Computed values

formula	space group	case	theory	remark	result
Bi5SbS2Te7	Cm	sheet, 2 layers	LDA	-	electron affinity 4.83 eV
SnSi₅CGe₅	Pmm2, No. 25	neutral V(Si) defect (site 2 of 5), 48-site supercell	r²SCAN	-	mean outward shift of the defect site's first shell of neighbours -0.230 Å; largest shift of a host atom 0.381 Å
La₂ZnIn	P4/mmm, No. 123	neutral V(In) defect, 32 atoms per supercell, pure elements as reference	r²SCAN	-	defect formation energy 1.68 eV
CaScSb	I4/mmm, No. 139	-	OFR2	doubtful: it includes the strain energy of another functional's geometry	energy of formation -0.90 eV per atom
Sb₃AsSe₆	P2₁/m, No. 11	sheet, 1 monolayer	HSE06+D3	-	mean distance to the nearest neighbour 2.538 Å; height between the outermost atoms 10.67 Å; lattice constant a 3.809 Å; lattice constant b 11.90 Å
WNiAl	Cmmm, No. 65	-	PET-OMat-S (machine-learned potential)	doubtful: it relaxed to a cell whose proportions differ from the given one's by over 8%; without LO-TO splitting	top optical phonon 334 cm⁻¹
CrFeSi	F-43m, No. 216	(110) face, 9.4-Å-thick slab	MS2	doubtful: it includes the strain energy of another functional's geometry	surface energy 3.07 J/m²
Ba₂AuN₂	C2/c, No. 15	-	GGA-PBEsol	-	computed band gap 0.00 eV